First-principles data

Within HSE06 hybrid DFT, ZrRu3C (Pm-3m) (r2SCAN structure) is found to have a ρ₀λ figure of merit in the constant-mean-free-path approximation of 19.5 ×10⁻¹⁶ Ω m².
Within ωB97M-V without VV10//ωB97X-D3(BJ), gaseous Si(NMe2)2(OiPr) (name: bis(dimethylamido)(isopropoxo)silicon) is found to have a permanent electric dipole moment of 0.83 D.
Within BEEF-vdW on rescaled rev-vdW-DF2 geometries, Sb in place of one Ni atom 3.8 Å below the Ni-terminated δ-Ni2Si(100) surface (axes b < a < c) (remark: the same calculation in rev-vdW-DF2 missed its lab check on pure metals; the clean slab may be magnetic; a host atom moved far off its site; metastable, as a structure with a displaced host atom lies lower) is found to have a Sb_Ni defect formation energy with chemical potentials from gas-phase SbH₃ minus 3/2 H₂ for Sb and the ferromagnetic elemental solid for Ni of 1.79 eV.
Within rev-vdW-DF2, adsorbed CH₃O on the Al/Co-terminated (110) surface of CoAl (0.91 nm² cell) (remark: not checked against measurements) is found to have an integral formation energy per adsorbate at 1.1 nm⁻² coverage, vs. CH₄(g), H₂O(g) and H₂(g) of 0.02 eV, an integral formation energy per adsorbate at 2.2 nm⁻² coverage, vs. CH₄(g), H₂O(g) and H₂(g) of 0.00 eV, an integral formation energy per adsorbate at 4.4 nm⁻² coverage, vs. CH₄(g), H₂O(g) and H₂(g) of 0.04 eV, an integral formation energy per adsorbate at 6.6 nm⁻² coverage, vs. CH₄(g), H₂O(g) and H₂(g) of 0.14 eV, an integral formation energy per adsorbate at 7.7 nm⁻² coverage, vs. CH₄(g), H₂O(g) and H₂(g) of 0.18 eV and an integral formation energy per adsorbate at 8.8 nm⁻² coverage, vs. CH₄(g), H₂O(g) and H₂(g) of 0.24 eV.
Within r2SCAN meta-GGA, an In atom (bonded to 5 O; 2.95 Å from the defect) at interstitial H (charge +1; as a hydroxyl; nearest metals Zn at 2.4 Å, In at 2.6 Å, Zn at 2.6 Å, Zn at 2.8 Å and In at 2.9 Å) in low-density a-InGaZnO₄ (ρ = 5.24 g/cm³) (remark: not checked against measurements; a learned potential made the glass; without the cell's charged background, about 0.2 eV higher per unit of positive charge; with the core hole its sign may differ) is found to have an initial-state In 1s core-level binding energy shift relative to the In average in the defect-free film of -0.03 eV and an initial-state In 1s core-level binding energy shift relative to the same atom in the defect-free structure of 0.19 eV.
Within r2SCAN meta-GGA, an O atom (bonded to 1 In and 2 Ga at 1.85 to 2.14 Å) (the lower in coupling of 2 such) in non-crystalline In–Ga–Zn oxide with [In]:[Ga]:[Zn] = 2:3:1 (defect-free, quenched sample 2) (remark: such values missed their lab check; a learned potential made the glass) is found to have a ¹⁷O C_Q of 3.46 MHz and a quadrupolar asymmetry of 0.74.
Within harmonic transition-state theory on RPBE//rev-vdW-DF2, the surface step Mo(CH₂CHCH₂)* + O* → Mo(CH₂CCH₂)* + OH* on the (111) face of molybdenum is found to have a log10 of the forward rate constant in site⁻¹ s⁻¹ at 200 °C and unit coverages of 2.0, a log10 of the forward rate constant in site⁻¹ s⁻¹ at 300 °C and unit coverages of 3.8, a log10 of the forward rate constant in site⁻¹ s⁻¹ at 400 °C and unit coverages of 5.2 and a log10 of the reverse reaction rate per site in s⁻¹ at unit coverages and 300 °C of 8.4.
AlH2(CH3CH(CH3)O) adsorbed on Al-terminated γ-TiAl(110) was studied in RPBE//rev-vdW-DF2 (remark: the same calculation in rev-vdW-DF2 missed its lab check on binding energies; some starts fell apart, so it may be short-lived), where its ΔG_ads (harmonic approximation, 200 °C, 10 Pa) equals -0.18 eV, its ΔG_ads (harmonic approximation, 300 °C, 10 Pa) equals 0.10 eV and its ΔG_ads (harmonic approximation, 400 °C, 10 Pa) equals 0.39 eV.
Within harmonic transition-state theory on RPBE//rev-vdW-DF2, the reaction Ni(iPr-amd)2* → Ni(CH3CH(CH2)NC(CH3)NCH(CH3)CH3)(iPr-amd)* + H* on Al/Ni-terminated NiAl(110) (iPr-amd: N,N'-diisopropylacetamidinate) (remark: the reactant is unbound in this method, so this means little) is found to have a log10 k_f(200 °C) in s⁻¹ of 1.0, a log10 k_f(300 °C) in s⁻¹ of 3.1 and a log10 k_f(400 °C) in s⁻¹ of 4.5.
Within r2SCAN+rVV10//rev-vdW-DF2, solid C9H27Ge3P (SMILES [CH3][Ge]([CH3])([CH3])[P]([Ge]([CH3])([CH3])[CH3])[Ge]([CH3])([CH3])[CH3]) (molecular crystal, space group P21/c, 4 formula units per primitive cell, hypothetical packing copied from the Si analogue) (remark: the same calculation in rev-vdW-DF2 missed its lab check on differences between like compounds) is found to have a vibrationless sublimation energy Δ_subE at 0 K of 90.6 kJ/mol and a Δ_subH at 298 K (approximated by static Δ_subE − 2RT) of 85.6 kJ/mol.
Within r2SCAN + T-matrix and Boltzmann transport, W on Al's site in wurtzite AlN (P63mc) (charge +3, no free-carrier scattering, 1e20 defects/cm³) (remark: this method missed its lab check on dopants that give free carriers; the defect's scattering is probably a little low) is found to have a mode-averaged phonon-defect scattering rate at 2 THz with only the interatomic force constants (IFCs) perturbed of 0.41 ns⁻¹, a mode-averaged phonon-defect scattering rate at 3 THz with only the interatomic force constants (IFCs) perturbed of 2.1 ns⁻¹, a mode-averaged phonon-defect scattering rate at 4 THz with only the interatomic force constants (IFCs) perturbed of 6.6 ns⁻¹, a mode-averaged phonon-defect scattering rate at 6 THz with only the interatomic force constants (IFCs) perturbed of 33 ns⁻¹, a mode-averaged phonon-defect scattering rate at 8 THz with only the interatomic force constants (IFCs) perturbed of 110 ns⁻¹ and a mode-averaged phonon-defect scattering rate at 12 THz with only the interatomic force constants (IFCs) perturbed of 150 ns⁻¹.
Within PBEsol on r2SCAN geometries, gold in place of an titanium atom in amorphous Ti₄₂Si₈N₅₀ (mean over sites) (remark: not checked against measurements; a learned potential made the glass; some hops differ from the host atom's; some hops don't start from their lowest state; sites were chosen for an easy hop of the host's atom) is found to have a dopant–vacancy pair binding energy, adjacent Ti vacancy, positive if attractive of 0.23 eV.
MoOCl4 adsorbed on a full inhibitor layer of ethanol (bound by EtOH + OH* → C2H5O* + H2O; 3.4 per nm²) on amorphous SiO2 with 4.1 OH per nm² (1.45 nm² cell) was studied in HSE06-D3(BJ)//r2SCAN+rVV10 (remark: not checked against measurements; one patch of a glass that a learned potential made; the slab has a lower form), where its molecular ΔE_ads (negative for binding) equals -0.79 eV.
MoO2Cl2 adsorbed on bare In0.5Ga0.5As(110) (coverage 0.69 per nm², intact) was studied in HSE06-D3//r2SCAN+rVV10 (remark: the same calculation in r2SCAN+rVV10 missed its lab check; the alloy is an ordered stand-in), where its E_slab+ads − E_slab − E_ads,free equals -1.78 eV.
Within PBE0-D3(BJ)//ωB97X-D3(BJ), gaseous HfCpH (name: (cyclopentadienyl)hydridohafnium) (remark: not checked against measurements; a ground state's spin is unsure; a structure keeps a stray imaginary mode) is found to have an ionization energy without geometry relaxation of 6.57 eV, an adiabatic ionization potential of 6.09 eV, an electron affinity (vertical) of 0.33 eV and an EA (adiabatic) of 0.36 eV.
OCCHCO adsorbed on Co(0001) was studied in rev-vdW-DF2, where its nearest-neighbour O_ads–Co_surf distance equals 1.98 Å, its nearest-neighbour C_ads–Co_surf distance equals 1.92 Å, its O–C bond length in the adsorbate equals 1.30 Å, its maximum C–C bond distance in the adsorbate equals 1.43 Å and its C–H bond length in the adsorbate equals 1.10 Å.
TaH* dissociation to Ta* and H* on the Si-terminated TaSi₂(10-12) surface was studied in rev-vdW-DF2 (remark: this method puts whole depositions too far uphill; the surface itself rearranges), where its reaction energy at infinite separation of the adsorbed species equals 0.24 eV.
pseudomorphic iridium on tantalum (100) was studied in r2SCAN+rVV10, where its biaxial misfit strain relative to the film's own fcc (100) plane (tensile positive) equals 21.5 % and its biaxial misfit strain relative to bcc (100) at equal atomic volume (tensile positive) equals 8.3 %.
Al substituting for Si at the (110) twin boundary in MnP-type NiSi (1.47 solute atoms per nm²) was studied in r2SCAN meta-GGA, where its nearest-neighbour Al–Ni spacing (minimum) equals 2.39 Å, its nearest-neighbour Al–Si spacing (minimum) equals 2.52 Å, its Al solute Bader net charge equals 2.02 e and its grain boundary expansion relative to the clean boundary, measured along the boundary normal equals 0.00 Å.
The V_N–V_Si complex in sinoite (disilicon dinitride oxide) (charge +1, spin 1, about C1 symmetry, nucleus: Si with 1 O at 1.61 Å and 3 N at 1.70 to 1.95 Å, 6.61 Å from the atom with the most spin) was studied in DD-PBE0 on HSE06 geometries, where its Voronoi spin population of the atom equals 0.011 electrons.
Within transition-state theory on optB88-vdW//r2SCAN+rVV10, the reaction [C2H3O2]* + Ti(NMe2)4 → NMe2* + [C2H3O2]Ti(NMe2)3 (Ti(NMe2)4 = tetrakis(dimethylamido)titanium) at a full inhibitor layer of acetic acid (bound by AcOH + NH2* → C2H3O2* + NH3; 4.3 per nm²), less one molecule per cell, on amorphous Si₃N₄ with surface densities of 4.3 NH₂ and 4.3 NH per nm² (1.16 nm² cell, gas at 10 Pa) (remark: not checked against measurements; its edge-sharing tetrahedra may be unusually reactive; one patch of a glass that a learned potential made; the slab has a lower form; with estimated vibrations) is found to have a decadic logarithm of the rate coefficient in s⁻¹ for reaction out of the adsorbed state at 250 °C of -15.9.
L12 NbRu3 (Pm-3m) was studied in RPBE (remark: not checked against measurements), where its G/A (ballistic) across (001) equals 1.50 ×10¹⁵ S/m², its G/A (ballistic) across (110) equals 1.49 ×10¹⁵ S/m², its G/A (ballistic) across (111) equals 1.52 ×10¹⁵ S/m² and its ballistic conductance per area, mean over all planes equals 1.51 ×10¹⁵ S/m².
Within DD-PBE0 on HSE06 geometries, the Au_Si–Fᵢ complex in diamond cubic silicon (Fd-3m) (charge +1, spin 1/2, about Cs symmetry, nucleus: Si with 4 Si at 2.34 to 2.36 Å, 5.79 Å from the atom with the most spin) (remark: the isotropic part lacks core polarization) is found to have an A_iso(²⁹Si) of -12.6 MHz and a ²⁹Si dipolar hyperfine coupling T (A∥ = a_iso + 2T) of -2.03 MHz.
A Cl_N center in h-boron nitride (P6₃/mmc) was studied in DD-RSH-CAM, where its nearest-neighbour distance d_NN of Cl (neighbour: B), charge -2 equals 1.84 Å and its distance of the Cl atom from the lattice site, charge -2 equals 1.96 Å.
the reaction CH3NCCH2* → CH3N* + CH2C* on Al/Sc-terminated Al3Sc(111) was studied in optB88-vdW//rev-vdW-DF2 (remark: not checked against measurements), where its reaction energy at infinite separation of the adsorbed species equals -0.62 eV.
Within r2SCAN+rVV10, pseudomorphic rhodium on iron (110) (2 monolayers) is found to have a work function Φ of 5.36 eV, a shortest adlayer–Fe(substrate) interatomic distance, first adlayer of 2.55 Å, a q_Bader per atom (first layer) of -0.17 e, a top-layer spin magnetic moment per atom (Hirshfeld, absolute value) of 0.56 μ_B and a top-layer d-band center, ε_d − E_F of -2.10 eV.
Ta on Ga's site in β-Ga2O3 (C2/m) (octahedral Ga site, charge +2) was studied in r2SCAN meta-GGA, where its off-centre shift of tantalum relative to the lattice site equals 0.05 Å.
the second intermediate in the cleavage of the Ge–O bond of the GeO₂ cluster model Ge(OH)₃-OGeH₃ by HF₂⁻ in aqueous solution (3 further explicit waters, etchant at 1 mol/L, associative path; at this point: adduct) was studied in B3LYP-D4/C-PCM, where its Ge–O(leaving group) distance equals 2.022 Å, its new-bond length d(Ge–F) equals 1.846 Å and its angle subtended at the central atom by the added group and the leaving group equals 174 deg.
Within r2SCAN+rVV10, Ti on an inner site of S in free-standing monolayer TiS3 (remark: such values missed their lab check) is found to have a (+1/+2) defect level above the top of the valence band of -0.29 eV, a (+1/+2) defect level below the bottom of the conduction band of 0.81 eV and a position of the +2/+1 defect transition level relative to E_vac of -5.88 eV.
Ca hopping between interstitial positions in baddeleyite (zirconia) (path: the lowest for long-range travel within one plane, charge +2) was studied in DFT (PBEsol) (remark: a rival form or path lies close; not checked against measurements), where its migration volume (positive if pressure raises the barrier) equals 6.4 Å³, its ∂E_m/∂ε_biax in the (001) plane, tensile strain positive equals -3 meV/% and its change in migration barrier per unit tensile strain, uniaxial stress along [100] equals -10 meV/%.
aqueous-phase [Ta(SO₄)(OH)₃(H₂O)₂] (distorted octahedral, singlet, ligand bound by 1 sulfuryl O; ligand, in any protonation state: sulfate) was studied in B3LYP-D4/C-PCM with no outer waters, where its highest ν_harm equals 3810 cm^-1.
Within a collision-limit estimate on ωB97M-V//PBE0-D3(BJ), the gas-phase reaction YCl2(NHMe) → YCl2 + NHMe (remark: not checked against measurements) is found to have a log10 of the upper limit to the high-pressure-limit rate constant (s⁻¹) at 200 °C of -24.8, a log10 of the upper limit to the high-pressure-limit rate constant (s⁻¹) at 300 °C of -17.2 and a log10 of the upper limit to the high-pressure-limit rate constant (s⁻¹) at 400 °C of -11.9.